First-principles data

Calculations on GaH2Cl3 (space group Cmcm) with r²SCAN+rVV10 yield a distance to the next valence band of 0.00 eV. With r²SCAN+rVV10, we obtain for AgGaTeS (space group I2_12_12_1, orthorhombic) a distance to the next valence band of 0.10 eV. With r²SCAN+rVV10, we obtain for AgSCl (space group Cm) a distance to the next valence band of 0.30 eV. Calculations on YBiO4 (space group P21/c) with r2SCAN yield a distance to the next valence band of 0.00 eV. Calculations on C15H17N5S2 (space group P-1, triclinic) with r²SCAN+rVV10 yield a distance to the next valence band of 0.00 eV. Calculations on C14H30O22S2Zn (space group P-1, triclinic) with r²SCAN+rVV10 yield a distance to the next valence band of 0.32 eV. Calculations on C9H10ClN3O (space group P-1, triclinic) with r²SCAN+rVV10 yield a distance to the next valence band of 0.00 eV. With r²SCAN+rVV10, we obtain for Na4BaSb2 (space group R-3m) a distance to the next valence band of 0.00 eV. With r2SCAN, we obtain for Cs2ZrMo3O12 (space group C2/c) a distance to the next valence band of 0.00 eV. With r²SCAN+rVV10, we obtain for RbH2Cl (space group Pmmn) a distance to the next valence band of 0.00 eV. Calculations on Ba3PbBr8 (space group I4/mmm, tetragonal) with r²SCAN+rVV10 yield a distance to the next valence band of 0.00 eV. With r²SCAN+rVV10, we obtain for BaSn2Te3 (space group C2/c, monoclinic) a distance to the next valence band of 0.07 eV. With r²SCAN+rVV10, we obtain for Cs4AgAuAs2 (space group C2/m, monoclinic) a distance to the next valence band of 0.56 eV. With r²SCAN+rVV10, we obtain for TlAlI4 (space group P2_1/c, monoclinic) a distance to the next valence band of 0.00 eV. With r²SCAN+rVV10, we obtain for GeF2 (germanium difluoride) (space group Pnma, orthorhombic) a distance to the next valence band of 0.00 eV. With r²SCAN+rVV10, we obtain for NaMgSbS3 (space group P2_1/m, monoclinic) a distance to the next valence band of 0.31 eV.